Calculated properties

At the B3LYP-D4/C-PCM with no outer waters level, the [Cu(C2H3O2)3]²⁻ dianion in the aqueous phase (distorted T-shaped, singlet, ligand bound by 3 carboxyl O; ligand, in any protonation state: acetate) shows an E_ZPE of 391.6 kJ/mol and a CN(Cu) of 3.

According to r²SCAN on r²SCAN+rVV10 geometries, a C atom (in CH3Al; bonded to 3 H and Al) of the adsorbed product of the step AlMe2* → AlMe* + Me* (earlier: AlMe3 monomer dissociates at its bond to Me) on Al(111) (clean surface) (coverage 0.91 × 10¹⁴ cm⁻²) (remark: the product may have lower forms) has a C Bader charge (ground state) of -0.79 e, a Bader charge on core-ionised C, counting the hole's positive charge of -1.36 e and a number of electrons gained by the adsorbate on core-hole formation from Bader analysis, which overestimates the charge transfer of 1.20.

At the HSE06 level, the Si_{Y}–O_{i} pair in C-type Y2O3 (ground-state structure at each charge state q) (remark: not checked against measurements) shows a P_min (q = -1, EF at VBM), lowest principal value of the elastic dipole tensor Pij (P > 0 for expansion) of -3.8 eV, a middle principal elastic dipole moment at charge -1, Fermi level at VBM (sign convention: positive expands the crystal) of -0.7 eV and an elastic dipole tensor, max. principal value (q = -1, EF at VBM, > 0 for expansion) of 16.3 eV.

According to DD-PBE0 on HSE06 geometries, the Ag_{i} defect in 4H-SiC (4H polytype, charge 0, spin 1/2, about Cs symmetry, nucleus: C with 4 Si at 1.79 to 1.91 Å, 1.79 Å from the atom with the most spin) (remark: this charge is never the stable one) has an isotropic ¹³C hyperfine coupling constant of 33.0 MHz, an anisotropic ¹³C HFC A_aniso (A∥ = A_iso + 2A_aniso) of 3.52 MHz and a net unpaired spin inside the atomic Voronoi polyhedron of 0.039 electrons.

At the r²SCAN+rVV10//rev-vdW-DF2 level, the surface reaction of acac ligands with adsorbed NH3 to adsorbed Hacac and NH2 on Ir(100) (Hacac: acetylacetone (enol), acac: acetylacetonate) (remark: the same calculation in rev-vdW-DF2 missed its lab check) shows an ETS − EIS, with the reactants adsorbed separately as the initial state of 1.01 eV.

According to r²SCAN+rVV10, the ligand transfer F* + Hhfac → hfac* + HF, which hands hfac to a top Zr atom (originally bonded to 6 F) on ZrF4 (amorphous) (surface area of 1.39 nm² per cell) (remark: one site of one small amorphous model; the saddle may be that of another motion) has an O-Zr separation at the saddle point (bond formed in the reaction) of 2.16 Å, a H-F separation at the saddle point (bond formed in the reaction) of 0.93 Å, an interatomic H-O distance in the activated complex (bond cleaved by the reaction) of 2.96 Å and a lower bound on the imaginary frequency of the first-order saddle point of 239 cm⁻¹.

According to DD-PBE0 on HSE06 geometries, Si on Zr's site next to interstitial O in monoclinic ZrO2 [P21/c] (charge -1, spin 1/2, about C1 symmetry, nucleus: Zr with 8 O at 2.07 to 2.40 Å, 2.26 Å from the atom with the most spin) (remark: this charge is never the stable one) has a CQ(⁹¹Zr) of 19.5 MHz and a net unpaired spin inside the atomic Voronoi polyhedron of -0.010 electrons.

According to r2SCAN, an ordered substitutional alloy with Pd occupying 1/16 of the W sites in W [Im-3m, No. 229] (charge-neutral W15Pd cell with Pm-3m symmetry, uniaxial tensile loading along [100], all other stress components relaxed to zero) has a volumetric strain at a tensile strain of 15% of 4.0 % and a volumetric strain at a tensile strain of 17.5% of 4.0 %.

At the r²SCAN+rVV10//rev-vdW-DF2 level, the reaction Cu(P(CH3)3)(Cp)* → Cu(Cp)* + P(CH3)3* on Al-terminated θ-CuAl2(001) precovered with 2.7 CH3CH(CH2)CH3 per nm² (in-plane cell area 1.83 nm²) (remark: the same calculation in rev-vdW-DF2 missed its lab check on clean surfaces' barriers; the surface itself rearranges; a bond is so stretched that an adsorbate may be little more than its pieces; the layer rearranges into a higher form than its reference, and a lower one may exist; the search may have missed a lower arrangement of the layer) shows an intrinsic activation energy of the surface step, from the adsorbed reactant of 0.44 eV.

At the r2SCAN level, an excess Ru atom in non-crystalline TeO2 (charge state 0, averaged over cells) (remark: a learned potential made the glass) shows a Bader charge on the ruthenium (Ru) atom before migration of 1.02 e, a total magnetic moment in the initial state of migration of 0.0 μ_B, a dNN(Ru) in the initial state of migration of 2.04 Å and a network deformation energy of the glass in the initial configuration of the diffusion hop of 5.22 eV.

At the r²SCAN+rVV10//rev-vdW-DF2 level, the reaction Ni(CH2CHCH2)(Cp)* → Ni(Cp)* + CH2CHCH2* on Si-terminated NiSi2(111) precovered with 5.2 H per nm² (in-plane cell area 1.15 nm²) (remark: the same calculation in rev-vdW-DF2 missed its lab check on clean surfaces' barriers; the layer rearranges into a higher form than its reference, and a lower one may exist; DFT didn't follow the whole path) shows an intrinsic activation energy of the surface step, from the adsorbed reactant of 0.71 eV, a transition-state energy relative to the gas-phase reactant of -1.06 eV and a change in apparent activation energy relative to the clean surface, both measured from the gas phase of 0.45 eV.

According to LAK on r²SCAN geometries, an O atom (bonded to 3 In and 1 Zn; 3.23 Å from the defect) at an O vacancy (charge 0; the missing O was bonded to 1 In and 2 Ga; nearest metals In at 1.6 Å, Ga at 1.8 Å, Ga at 2.1 Å, In at 2.9 Å and In at 3.6 Å) in amorphous In-Ga-Zn oxide (In:Ga:Zn = 2:3:1) (remark: such values missed their lab check; a learned potential made the glass) has a NQCC C_Q for ¹⁷O of -1.38 MHz.